Calculated properties

Within r2SCAN+rVV10, the band of the antisymmetric Hf-N stretch of N bonded to two C and Hf (mixed with the rock of CH3 bonded to N; symmetric N-C stretch of CH3 bonded to N; 2 modes per cell) at the reacting site after the step Ge-H* + Hf(NMe2)4 → Ge-Hf(NMe2)3* + HNMe2 on Ge(100)-(2×1), with one H on each dimer atom (1.3 nm² cell) (remark: the product may have lower forms) is found to have an avg. bond length (stretching bonds) of 2.003 Å, a k_∥ (Cartesian, interatomic, along the bond) of 20.5 eV/Å² and a portion of the band attributable to the stated motion of 47 %.
Within r2SCAN with half a core hole, an O atom (neighbours In at 2.18 Å (which has 5 O), In at 2.26 Å (6 O), In at 2.28 Å (6 O), In at 2.32 Å (5 O); 2.53 Å from the defect) at an O vacancy (charge +2; the missing O was bonded to 4 In; nearest metals In at 2.3 Å, In at 2.4 Å, In at 2.6 Å, In at 2.7 Å and Ga at 3.3 Å) in amorphous In-Ga-Zn oxide (In:Ga:Zn = 3:2:1) (1 eV broadening, energy scale calibrated to ZnO's measured peak) (remark: such values missed their lab check; a learned potential made the glass; the structure isn't a minimum in HSE06) is found to have a rising-edge energy at 0.25 Mb in the O K-edge absorption spectrum of 530.76 eV, an E_centroid (O K-edge XAS, 528–548 eV) of 538.16 eV, a position of the 1st of 3 absorption peaks at the O K edge of 532.9 eV, an absorption peak position E_peak at the O K edge (peak 2 of 3) of 536.0 eV and a hν at O K-edge XAS peak 3 of 3 of 539.2 eV.
Within r2SCAN, a complex of a missing oxygen atom and a gallium dopant on a zirconium site in monoclinic zirconium(IV) oxide (defect charge -3, O site with CN = 3, host d(O–Zr) = 2.05–2.16 Å) (remark: such values missed their lab check) is found to have an initial-state chemical shift of the oxygen 1s binding energy for one atom 2.1 Å from the centre of the defect, referenced to the perfect lattice of -0.37 eV, an initial-state chemical shift of the oxygen 1s binding energy for one atom 2.4 Å from the centre of the defect, referenced to the perfect lattice of -0.75 eV, an initial-state chemical shift of the oxygen 1s binding energy for one atom 2.5 Å from the centre of the defect, referenced to the perfect lattice of -0.85 eV, an initial-state chemical shift of the oxygen 1s binding energy for one atom 2.8 Å from the centre of the defect, referenced to the perfect lattice of -0.90 eV, an initial-state chemical shift of the oxygen 1s binding energy for one atom 3.1 Å from the centre of the defect, referenced to the perfect lattice of -0.39 eV and an initial-state chemical shift of the oxygen 1s binding energy for one atom 3.2 Å from the centre of the defect, referenced to the perfect lattice of -0.39 eV.
Within ωB97M-V//ωB97X-D3(BJ), the gas-phase dissociation S(OiPr)2⁺ → S(OiPr)⁺ + OiPr (remark: not checked against measurements) is found to have a D(0 K) of 3.57 eV.
Within harmonic transition-state theory on RPBE//rev-vdW-DF2, decomposition of adsorbed CH₂C(O)CHCCCH to adsorbed CH₂C(O)CHCC and adsorbed CH on the Rh(100) surface is found to have a log10 of the rate constant of the forward reaction in s⁻¹ at 200 °C of 2.8, a log10 of the rate constant of the forward reaction in s⁻¹ at 300 °C of 4.5, a log10 of the rate constant of the forward reaction in s⁻¹ at 400 °C of 5.7 and a base-10 logarithm of the per-site reverse rate constant in s⁻¹ at 300 °C and unit coverages of -1.6.
A surface Al atom (bonded to F and 3 N; 1.7 Å below the adsorbate-free surface's top heavy atom) beside intact adsorbed HBr on AlN(0001), with three F for every four top Al atoms (coverage 1.00 per nm²) was studied in r2SCAN on r2SCAN+rVV10 geometries (remark: the slab has an unscreened polarization field; at best metastable, as a reacted form is lower; a bond of the surface opens), where its ground-state q_Bader(Al) equals 2.43 e and its net Bader charge of the core-ionized aluminum atom, core-hole charge included equals 2.78 e.
oxygen-doped SiGe (F-43m) with a dopant concentration of 3.7×10²⁰ atoms/cm³ (1.56% of the germanium replaced) (ordered alloy, periodic array of neutral dopants, at the undoped r2SCAN lattice, site symmetry mm2, no spin-orbit coupling) was studied in LAK on r2SCAN geometries (remark: not checked against measurements), where its calculated average position of the impurity-derived gap band with respect to the valence band top equals 0.63 eV, its calculated onset of the in-gap impurity band (VBM set to zero) equals 0.45 eV, its calculated energy above the VBM of the top of the impurity band in the bandgap equals 0.84 eV, its in-gap impurity band filling equals 0.0 %, its O contribution to the impurity band in the band gap equals 2 % and its percentage of the dopant-induced band in the gap residing on the atoms next to oxygen equals 43 %.
A complex of a hydrogen interstitial defect and a missing oxygen atom in hafnium(IV) oxide (Pca2₁, #29) (charge -3, at a 3-fold site of O, C1 symmetry, atom: the defect's H, with 3 Hf and 2 O as neighbours) was studied in r2SCAN (remark: the structure may be metastable in r2SCAN), where its on-site IFC along the stiffest principal axis (rest of the lattice fixed) equals 12.8 eV/Å², its intermediate principal value of the onsite force-constant tensor Φ_ii (all other atoms clamped) equals 5.11 eV/Å², its smallest eigenvalue of the on-site force-constant matrix with all other atoms held fixed equals 2.47 eV/Å² and its ΔZPE (H − D, harmonic approximation) equals 69 meV.
An O atom (bonded to 1 In and 2 Ga; 3.79 Å from the defect) at an O vacancy holding one H (charge -1; as H on metal; the missing O was bonded to 1 In and 3 Ga; nearest metals Ga at 1.8 Å, Ga at 2.0 Å, In at 2.5 Å, Ga at 2.5 Å and Ga at 3.1 Å) in amorphous InGaZnO_x (In/Ga/Zn molar ratio 1/4/1) was studied in LAK on r2SCAN geometries (remark: such values missed their lab check; a learned potential made the glass; metals trap two of the electrons, and in HSE06 such forms are almost never as stable as charge +1), where its electric quadrupole coupling constant C_Q of the O-17 nucleus equals 3.66 MHz.
Within TASK, interstitial O near the interface of amorphous Al2O3 on amorphous In3GaZn2O8 (2.7 Å into the amorphous In3GaZn2O8 from interface 1, bonded to 1 In + 1 O + 1 Zn at charge +1, bonded to 2 Ga + 1 In at charge -2) (remark: one site in one model; the glass itself may hold the carrier; the defect moves or rebonds away from this site; not converged with the cell's size; its depth differs with its charge; the same calculation in HSE06 missed its lab check) is found to have a thermodynamic charge-state transition energy (+1/0) measured from the valence band top of amorphous In₃GaZn₂O₈ of 0.29 eV.
Within r2SCAN+rVV10, the band of the symmetric C-H stretch of CH3 bonded to N (4 modes per cell) at the reacting site after the step O-SiMe3* + SiH(NMe2)3 → O-SiH(NMe2)2* + SiMe3(NMe2) (earlier: SiMe3(NMe2) binds at O-H and loses NMe2 as HNMe2) on hydroxylated α-cristobalite SiO₂(101) (single silanols, 4.9 OH/nm²) (1.6 nm² supercell) (remark: such values missed their lab check in r2SCAN+rVV10; the product may have lower forms) is found to have a lowest harmonic frequency in the band of 2962 cm⁻¹, a harmonic frequency ω of the band's highest-frequency mode of 2976 cm⁻¹, a harmonic vibrational frequency for an electric field normal to the surface of 2971 cm⁻¹ and a band position (harmonic, electric vector parallel to the surface) of 2966 cm⁻¹.
Within r2SCAN + one-dimensional multiphonon theory with HSE06 coupling, a sulfur dopant on an oxygen site in quartz-type germanium(IV) oxide (spin magnetic moments of 1 and 0 μB in charge states +1 and 0, respectively) (remark: the same atoms are lower as another defect; such values missed their lab check badly, and real capture can be far faster) is found to have a hole trapping cross-section at room temperature, direct multiphonon mechanism, trap charge 0 before capture of 3.1e-16 cm².
Within r2SCAN+rVV10, the etch step *Ni + *Cl → NiCl(g) (the Ni is an adatom, and takes Cl from the terrace) on Ni(111) with a terrace Cl density of 1.2 per nm² (surface unit cell of 0.83 nm²) is found to have a r(Ni-Cl) at the TS, bond formed of 2.91 Å, a Ni-Cl distance at the transition state, a bond that the reaction breaks, shorter of two of 2.33 Å, a r‡(Ni-Cl), longer of two cleaved bonds of 2.37 Å and an ω_imag at the TS, lower bound on its absolute value of 54 cm⁻¹.
monoclinic (P21/c) Hf0.5Zr0.5O2 with La on 3.12% of the cation sites and H on 1.56% of the anion sites (stress-free, one quasi-random Zr16Hf15LaO63H cell) was studied in LDA (remark: not checked against measurements), where its smallest of the three pseudocubic lattice parameters equals 5.086 Å, its pseudocubic lattice parameter b_pc, with a_pc ≤ b_pc ≤ c_pc equals 5.173 Å and its largest pseudocubic lattice parameter equals 5.236 Å.
Within RPBE//rev-vdW-DF2, Hf(NH₂)F₄ adsorbed on the Hf/N-terminated HfN(100) surface (remark: the same calculation in rev-vdW-DF2 missed its lab check) is found to have an E_f (vs. Hf(s), HF(g), NH₃(g), H₂(g)) of -10.25 eV.
An ordered monolayer of the sulfonic acid C12H26O3S (R-SO3H → RSO3* + ½ H2, R = dodecyl) on bare Pt(111) (3.75 molecules per nm², 1 per cell) was studied in optB88-vdW on rev-vdW-DF2 geometries (remark: not checked against measurements; noisy by about 0.05 eV), where its work function Φ of the uncoated substrate equals 6.00 eV.